Relaxed structures from a DFT study of interstitial Al at the Si core of the 90° Shockley partial in SiC (F-43m)

They can include metastable forms and reference structures, such as a clean host or a free molecule. Learned potentials proposed many of the starting structures, and made any amorphous part.

The defect in the dipole's cell (AlC288Si288, net moment 1 μB), relaxed in r2SCAN:
577
Lattice="15.0888 -15.1411 0.0158 16.9147 15.1411 -0.0209 0 0 12.3218" pbc="T T T"
C 15.7 -12.927 0.012
Si 17.449 -12.282 0.015
C 12.051 -10.416 0.012
Si 13.835 -9.779 0.01
C 8.441 -7.869 0.023
C 13.823 -7.886 0.006
Si 10.252 -7.254 0.009
Si 15.609 -7.254 0.005
C 15.649 -5.365 0.003
C 20.925 -5.382 0.003
Si 22.696 -4.787 0.02
Si 12.125 -4.715 0.003
C 22.751 -2.902 0.022
C 27.835 -2.92 0.009
Si 2.812 -2.198 0.035
Si 9.244 -1.642 0.014
C 2.595 -0.309 0.038
Si 0.791 0.323 0.009
Si 6.059 0.341 0.025
C 16.286 2.211 -0.006
C 27.262 2.158 0.007
Si 18.083 2.838 -0.007
Si 29.037 2.828 -0.004
C 18.149 4.728 0
C 23.548 4.684 0.032
C 12.861 4.751 0.001
Si 19.94 5.341 0.007
Si 25.347 5.328 0.008
Si 14.623 5.368 0
C 9.335 7.239 -0.006
C 14.626 7.248 0.005
C 19.943 7.234 0.005
Si 11.098 7.848 0.017
Si 16.387 7.879 0.001
Si 21.721 7.852 0.019
C 11.074 9.711 0.046
C 21.655 9.738 0.012
C 16.343 9.768 -0.002
Si 12.817 10.351 0.006
Si 18.099 10.401 -0.001
C 17.988 12.291 -0.005
Si 14.455 12.905 -0.014
Si 6.47 -4.748 0.112
Si 10.881 0.383 0.127
Si 23.541 2.754 0.066
Si 24.518 -2.325 0.17
C 25.054 -0.5 0.606
Si 8.8 0.586 1.214
C 26.585 -0.494 1.318
C 13.046 -12.937 1.549
C 14.734 -10.408 1.55
C 20.028 -10.372 1.529
Si 16.502 -9.771 1.548
C 11.131 -7.891 1.55
C 16.49 -7.887 1.544
C 21.771 -7.882 1.535
Si 12.934 -7.256 1.548
Si 18.26 -7.251 1.542
Si 23.542 -7.295 1.547
C 12.976 -5.357 1.549
C 18.293 -5.371 1.541
Si 20.066 -4.752 1.543
Si 9.37 -4.667 1.514
Si 14.783 -4.728 1.545
C 20.153 -2.87 1.537
C 9.509 -2.778 1.51
C 14.899 -2.838 1.546
Si 11.409 -2.151 1.545
Si 16.712 -2.203 1.536
C 22.175 -0.382 1.489
C 16.951 -0.318 1.522
Si 18.77 0.31 1.496
Si 30.162 0.311 1.515
C 3.254 2.226 1.534
C 13.654 2.22 1.534
C 18.966 2.199 1.527
C 8.424 2.368 1.48
Si 15.429 2.848 1.535
Si 20.795 2.801 1.534
Si 4.979 2.899 1.516
Si 10.207 2.932 1.507
C 15.493 4.734 1.54
C 20.844 4.707 1.544
C 26.241 4.67 1.541
C 10.219 4.786 1.531
Si 6.692 5.405 1.506
Si 11.987 5.374 1.539
Si 17.27 5.362 1.54
C 17.278 7.254 1.542
Si 13.739 7.867 1.546
Si 19.054 7.881 1.545
C 13.702 9.745 1.55
C 19.01 9.779 1.544
Si 15.446 10.391 1.54
C 15.351 12.277 1.53
Si 17.081 12.928 1.535
C 16.874 14.82 1.524
Si 14.807 -12.295 1.553
Si 11.13 -9.808 1.555
Si 7.533 -7.24 1.57
C 23.537 -5.448 1.557
C 7.531 -5.302 1.559
Si 25.285 -4.841 1.624
C 3.778 -2.816 1.574
Si 21.924 -2.272 1.552
Si 26.957 -2.331 1.556
Si 5.567 -2.151 1.58
C 5.326 -0.265 1.617
C 11.787 -0.307 1.597
Si 3.468 0.343 1.568
Si 13.517 0.333 1.553
Si 26.263 2.727 1.553
Si 22.649 5.322 1.572
C 11.982 7.238 1.554
C 22.657 7.246 1.555
Si 20.775 10.425 1.558
C 25.258 -2.997 1.714
C 24.382 2.109 1.657
Si 23.918 0.231 1.87
C 9.093 -0.274 2.896
Si 8.616 -2.107 3.008
C 29.269 -0.337 3.014
Si 21.343 0.268 3.018
Si 27.393 0.264 2.965
Si 7.565 2.968 3.024
C 7.572 4.814 3.047
C 15.709 -12.928 3.091
Si 17.459 -12.287 3.094
C 12.048 -10.425 3.091
C 17.392 -10.405 3.087
Si 13.831 -9.784 3.089
Si 19.147 -9.762 3.08
C 8.439 -7.884 3.1
C 13.823 -7.891 3.086
C 19.13 -7.892 3.081
Si 15.609 -7.257 3.084
Si 20.892 -7.272 3.078
Si 10.238 -7.237 3.088
C 15.651 -5.37 3.082
C 20.901 -5.417 3.082
C 10.26 -5.315 3.069
Si 22.665 -4.846 3.09
Si 12.094 -4.707 3.088
Si 17.436 -4.735 3.081
Si 6.639 -4.637 3.109
C 22.675 -3.02 3.088
C 27.837 -2.906 3.104
C 12.21 -2.817 3.109
C 17.546 -2.85 3.076
C 6.639 -2.678 3.085
Si 2.838 -2.2 3.102
Si 14.054 -2.193 3.093
Si 19.332 -2.223 3.074
C 2.614 -0.308 3.093
C 14.315 -0.311 3.105
C 19.554 -0.335 3.054
Si 0.812 0.323 3.075
Si 10.876 0.349 3.07
Si 16.118 0.322 3.081
C 11.016 2.236 3.051
C 16.291 2.211 3.073
C 21.661 2.157 3.096
C 27.238 2.164 3.067
C 5.815 2.348 3.071
Si 18.09 2.838 3.071
Si 29.026 2.818 3.063
Si 12.793 2.851 3.068
C 12.844 4.733 3.079
C 18.158 4.734 3.077
C 23.544 4.681 3.132
Si 25.348 5.326 3.09
Si 9.341 5.396 3.067
Si 14.616 5.358 3.079
Si 19.952 5.353 3.084
C 9.334 7.249 3.079
C 14.621 7.241 3.085
C 19.969 7.263 3.083
Si 11.102 7.843 3.099
Si 16.385 7.878 3.083
Si 21.761 7.901 3.09
C 11.083 9.696 3.128
C 16.344 9.767 3.081
C 21.748 9.828 3.082
Si 12.816 10.355 3.095
Si 18.102 10.403 3.082
C 18.002 12.294 3.075
Si 14.45 12.915 3.06
Si 6.011 0.499 3.218
Si 23.529 2.755 3.187
Si 24.353 -2.349 3.266
C 23.846 -0.515 3.73
Si 8.104 0.511 4.25
C 22.309 -0.502 4.403
C 26.729 -0.381 4.55
C 8.434 2.321 4.547
C 13.032 -12.94 4.624
Si 14.802 -12.302 4.629
C 14.731 -10.413 4.629
C 20.025 -10.366 4.631
Si 11.147 -9.784 4.631
Si 16.501 -9.776 4.627
C 11.14 -7.879 4.624
C 16.487 -7.891 4.624
C 21.772 -7.877 4.621
Si 12.937 -7.253 4.626
Si 18.258 -7.256 4.62
Si 23.542 -7.284 4.634
Si 7.539 -7.233 4.639
C 12.978 -5.361 4.621
C 18.289 -5.379 4.621
C 23.539 -5.43 4.642
C 7.547 -5.3 4.637
Si 20.06 -4.766 4.62
Si 9.368 -4.664 4.616
Si 14.786 -4.731 4.62
C 20.14 -2.893 4.617
C 3.798 -2.832 4.632
C 14.912 -2.846 4.621
C 9.409 -2.735 4.609
Si 21.907 -2.328 4.61
Si 26.95 -2.274 4.633
Si 11.321 -2.152 4.641
Si 16.716 -2.205 4.618
Si 5.566 -2.143 4.632
C 16.954 -0.32 4.616
Si 13.452 0.339 4.636
Si 18.751 0.315 4.6
Si 30.143 0.308 4.573
C 3.248 2.227 4.625
C 13.642 2.221 4.613
C 18.955 2.206 4.615
Si 15.429 2.845 4.612
Si 20.776 2.818 4.62
Si 26.333 2.806 4.639
Si 4.972 2.909 4.622
Si 10.196 2.9 4.588
C 15.493 4.734 4.619
C 20.839 4.721 4.628
C 26.276 4.711 4.625
C 10.212 4.765 4.604
Si 6.693 5.408 4.595
Si 11.982 5.367 4.621
Si 17.273 5.362 4.618
C 11.981 7.233 4.636
C 17.283 7.255 4.621
C 22.66 7.261 4.634
Si 13.74 7.864 4.626
Si 19.061 7.883 4.623
C 13.705 9.739 4.629
C 19.026 9.78 4.618
Si 15.448 10.394 4.619
Si 20.801 10.421 4.62
C 15.355 12.285 4.607
Si 17.092 12.931 4.608
C 16.88 14.823 4.588
Si 25.294 -4.828 4.682
C 25.271 -2.977 4.739
C 5.159 -0.284 4.689
C 11.585 -0.268 4.681
Si 3.412 0.335 4.651
C 24.554 2.141 4.742
Si 22.643 5.338 4.652
Si 24.984 0.258 4.954
C 7.827 -0.282 5.968
Si 21.517 0.259 6.047
C 10.276 -5.33 6.145
C 12.223 -2.827 6.148
Si 19.345 -2.22 6.15
Si 8.328 -2.13 6.068
C 19.646 -0.338 6.098
C 29.352 -0.34 6.128
Si 16.11 0.323 6.145
Si 27.559 0.263 6.083
C 21.693 2.159 6.137
C 5.872 2.253 6.148
C 11.076 2.348 6.144
Si 7.586 2.938 6.099
C 7.574 4.791 6.126
Si 9.342 5.387 6.143
Si 14.454 12.906 6.144
C 15.703 -12.928 6.173
Si 17.452 -12.285 6.174
C 12.051 -10.418 6.172
C 17.391 -10.4 6.169
Si 13.834 -9.781 6.17
Si 19.144 -9.743 6.163
C 8.441 -7.88 6.181
C 13.824 -7.889 6.166
C 19.134 -7.872 6.163
Si 15.61 -7.256 6.165
Si 20.902 -7.252 6.161
Si 10.244 -7.244 6.161
C 15.652 -5.368 6.162
C 20.925 -5.381 6.165
Si 22.696 -4.787 6.181
Si 6.595 -4.694 6.167
Si 12.104 -4.718 6.156
Si 17.439 -4.734 6.16
C 22.751 -2.901 6.183
C 27.833 -2.919 6.168
C 6.528 -2.802 6.188
C 17.554 -2.848 6.157
Si 2.863 -2.194 6.175
Si 14.064 -2.196 6.152
C 2.609 -0.309 6.198
C 14.312 -0.314 6.153
Si 0.8 0.322 6.168
Si 6.051 0.362 6.182
C 16.286 2.212 6.154
C 27.262 2.159 6.169
Si 18.085 2.842 6.153
Si 23.541 2.756 6.226
Si 29.037 2.828 6.156
Si 12.832 2.898 6.153
C 18.155 4.735 6.161
C 23.548 4.684 6.192
C 12.867 4.764 6.162
Si 25.348 5.329 6.168
Si 14.63 5.375 6.161
Si 19.949 5.353 6.166
C 9.334 7.24 6.155
C 14.631 7.254 6.166
C 19.963 7.255 6.166
Si 11.098 7.849 6.178
Si 16.393 7.885 6.161
Si 21.749 7.885 6.17
C 11.073 9.712 6.207
C 16.352 9.774 6.159
C 21.726 9.792 6.164
Si 12.816 10.353 6.166
Si 18.113 10.408 6.156
C 18.02 12.298 6.151
Si 24.518 -2.325 6.331
Si 10.934 0.503 6.28
C 25.053 -0.5 6.767
Si 8.836 0.528 7.304
C 26.585 -0.494 7.479
C 9.458 -2.737 7.559
C 22.175 -0.381 7.649
C 8.453 2.326 7.623
C 13.046 -12.936 7.709
Si 14.806 -12.295 7.712
C 14.734 -10.408 7.71
C 20.027 -10.371 7.692
Si 11.13 -9.809 7.713
Si 16.502 -9.771 7.708
C 11.132 -7.892 7.703
C 16.49 -7.887 7.705
C 21.771 -7.882 7.696
Si 12.936 -7.256 7.704
Si 18.26 -7.251 7.704
Si 23.542 -7.295 7.709
Si 7.541 -7.241 7.719
C 12.979 -5.356 7.699
C 18.294 -5.371 7.702
C 23.537 -5.447 7.718
C 7.553 -5.299 7.705
Si 20.066 -4.751 7.704
Si 9.382 -4.666 7.657
Si 14.787 -4.729 7.7
C 20.154 -2.869 7.698
C 3.815 -2.814 7.731
C 14.904 -2.839 7.697
Si 21.925 -2.272 7.713
Si 26.956 -2.331 7.716
Si 16.716 -2.202 7.692
Si 5.594 -2.137 7.738
Si 11.408 -2.141 7.669
C 11.781 -0.29 7.731
C 16.957 -0.317 7.678
Si 3.468 0.345 7.73
Si 13.532 0.334 7.709
Si 18.774 0.311 7.654
Si 30.162 0.312 7.673
C 3.256 2.227 7.698
C 13.658 2.224 7.695
C 18.968 2.201 7.686
Si 26.262 2.728 7.715
Si 20.797 2.803 7.693
Si 4.979 2.903 7.679
Si 15.436 2.85 7.697
Si 10.209 2.955 7.678
C 15.497 4.738 7.701
C 20.847 4.711 7.705
C 26.24 4.672 7.705
C 10.218 4.799 7.694
Si 22.651 5.326 7.729
Si 6.692 5.404 7.666
Si 11.99 5.381 7.702
Si 17.275 5.366 7.701
C 11.983 7.243 7.715
C 17.285 7.259 7.703
C 22.663 7.254 7.714
Si 13.741 7.87 7.707
Si 19.062 7.887 7.702
C 13.703 9.747 7.709
C 19.028 9.786 7.7
Si 15.447 10.393 7.697
Si 20.799 10.428 7.694
C 15.351 12.278 7.683
Si 17.082 12.929 7.681
C 16.875 14.821 7.68
Si 25.284 -4.84 7.785
C 5.336 -0.262 7.786
C 24.383 2.11 7.818
C 25.257 -2.997 7.875
Si 23.919 0.232 8.031
Si 8.789 -2.012 9.076
C 9.137 -0.223 9.054
Si 27.393 0.264 9.125
C 17.39 -10.403 9.248
Si 13.832 -9.784 9.249
Si 19.146 -9.761 9.242
C 13.823 -7.889 9.245
C 19.129 -7.891 9.242
Si 10.25 -7.252 9.239
Si 15.61 -7.256 9.244
Si 20.891 -7.272 9.239
C 15.652 -5.368 9.241
C 20.901 -5.416 9.243
C 10.288 -5.32 9.206
Si 6.601 -4.699 9.204
Si 12.123 -4.699 9.237
Si 17.437 -4.734 9.241
C 22.675 -3.02 9.249
C 12.211 -2.803 9.244
C 17.546 -2.848 9.236
Si 2.804 -2.197 9.238
Si 14.07 -2.186 9.24
Si 19.332 -2.221 9.235
C 19.555 -0.334 9.214
C 29.269 -0.337 9.173
Si 0.804 0.325 9.233
Si 16.131 0.324 9.236
Si 21.343 0.269 9.178
Si 10.931 0.382 9.237
C 16.297 2.213 9.234
C 27.238 2.164 9.228
C 5.822 2.343 9.231
C 11.029 2.255 9.211
Si 18.094 2.839 9.231
Si 29.026 2.818 9.223
Si 12.806 2.863 9.232
Si 7.579 2.956 9.171
C 12.849 4.74 9.24
C 18.16 4.735 9.239
C 7.575 4.804 9.199
Si 9.342 5.397 9.233
Si 14.619 5.362 9.241
Si 19.953 5.352 9.244
C 9.333 7.25 9.241
C 14.622 7.243 9.244
C 19.968 7.26 9.245
Si 16.386 7.878 9.242
Si 21.756 7.889 9.248
C 16.343 9.766 9.238
C 21.735 9.818 9.244
Si 18.099 10.401 9.234
C 17.983 12.291 9.218
Si 14.45 12.915 9.217
C 15.707 -12.927 9.251
Si 17.455 -12.283 9.254
C 12.048 -10.424 9.25
C 8.439 -7.864 9.268
Si 22.665 -4.846 9.251
C 27.837 -2.906 9.263
C 6.616 -2.69 9.313
C 2.605 -0.306 9.251
C 14.336 -0.307 9.255
C 21.662 2.159 9.257
Si 23.53 2.756 9.348
C 23.545 4.686 9.292
Si 25.348 5.329 9.254
Si 11.102 7.844 9.261
C 11.083 9.696 9.289
Si 12.816 10.355 9.255
Si 24.354 -2.349 9.427
Si 6.012 0.497 9.385
C 23.846 -0.515 9.891
Si 8.117 0.535 10.42
C 22.308 -0.501 10.565
C 9.495 -2.766 10.699
C 26.73 -0.381 10.711
Si 30.14 0.309 10.733
C 8.438 2.336 10.703
C 16.876 14.823 10.748
C 13.031 -12.939 10.785
Si 14.8 -12.3 10.79
C 14.73 -10.411 10.79
C 20.026 -10.369 10.79
Si 11.149 -9.786 10.791
Si 16.5 -9.774 10.789
C 11.142 -7.877 10.784
C 16.486 -7.889 10.786
C 21.772 -7.88 10.779
Si 12.942 -7.252 10.785
Si 18.257 -7.255 10.782
Si 23.542 -7.285 10.796
Si 7.538 -7.238 10.814
C 12.983 -5.355 10.778
C 18.288 -5.377 10.782
C 23.539 -5.431 10.804
C 7.541 -5.21 10.82
Si 20.06 -4.765 10.782
Si 25.294 -4.829 10.844
Si 9.48 -4.742 10.766
Si 14.791 -4.727 10.781
C 20.139 -2.893 10.779
C 3.68 -2.849 10.776
C 14.909 -2.84 10.779
Si 21.906 -2.328 10.771
Si 26.951 -2.274 10.794
Si 16.717 -2.202 10.778
Si 5.349 -2.114 10.838
Si 11.413 -2.105 10.814
C 16.956 -0.317 10.777
C 11.662 -0.236 10.811
Si 3.386 0.349 10.813
Si 18.753 0.315 10.761
Si 13.486 0.356 10.787
C 3.243 2.233 10.785
C 13.655 2.23 10.773
C 18.956 2.206 10.776
Si 15.434 2.849 10.774
Si 20.778 2.817 10.782
Si 26.333 2.806 10.801
Si 4.974 2.906 10.783
Si 10.207 2.895 10.762
C 15.494 4.735 10.779
C 20.84 4.721 10.789
C 26.276 4.714 10.787
C 10.214 4.763 10.767
Si 22.646 5.335 10.814
Si 6.694 5.404 10.751
Si 11.982 5.365 10.786
Si 17.271 5.359 10.78
C 11.981 7.232 10.797
C 17.277 7.25 10.781
C 22.66 7.27 10.799
Si 13.739 7.862 10.787
Si 19.05 7.872 10.784
C 13.704 9.737 10.788
C 19.006 9.767 10.776
Si 15.445 10.391 10.778
Si 20.766 10.405 10.783
C 15.35 12.283 10.764
Si 17.082 12.93 10.765
C 25.272 -2.977 10.9
C 5.132 -0.272 10.85
C 24.554 2.142 10.903
Al 7.6 -3.081 11.012
Si 24.984 0.257 11.116
C 7.857 -0.269 12.128
Si 21.516 0.259 12.209
Si 27.56 0.263 12.245
C 17.39 -10.399 12.33
Si 19.144 -9.744 12.323
C 19.134 -7.872 12.323
Si 20.902 -7.253 12.32
C 10.293 -5.338 12.319
Si 17.437 -4.732 12.322
C 6.268 -2.869 12.319
C 12.241 -2.831 12.322
C 17.549 -2.846 12.32
Si 14.073 -2.191 12.32
Si 19.343 -2.22 12.311
C 14.316 -0.309 12.317
C 19.644 -0.338 12.261
C 29.353 -0.341 12.29
Si 16.11 0.323 12.309
C 5.871 2.242 12.304
C 21.692 2.159 12.299
C 11.065 2.293 12.301
Si 7.579 2.945 12.26
Si 12.815 2.877 12.313
C 7.572 4.796 12.284
Si 9.343 5.384 12.305
